{"compound": "AsNTi2", "space_group": "P63/mmc", "system": "V_Ti^{0} center, 32-atom cell, from the pure elements", "method": "HSE06", "remark": "doubtful: it includes the strain energy of another functional's geometry", "defect formation energy [eV]": 3.61}
{"compound": "Ge5Si8Sn", "space_group": "Cm", "system": "V_Si^{0} center (site 5 of 8), 28-atom cell, from the pure elements", "method": "PET-OMat-S (machine-learned potential)", "defect formation energy [eV]": 1.46}
{"compound": "NbRuTa2", "space_group": "Fm-3m", "system": "V_Nb^{0} center, 32-atom cell, from the pure elements", "method": "SevenNet-l3i5 (machine-learned potential)", "defect formation energy [eV]": 1.80}
{"compound": "Nb3W4", "space_group": "R-3m", "system": "neutral Nb-on-W antisite (next to 4 Nb and 4 W), 28-atom cell, W-rich", "method": "PET-OMAD-S (machine-learned potential)", "defect formation energy [eV]": 0.19}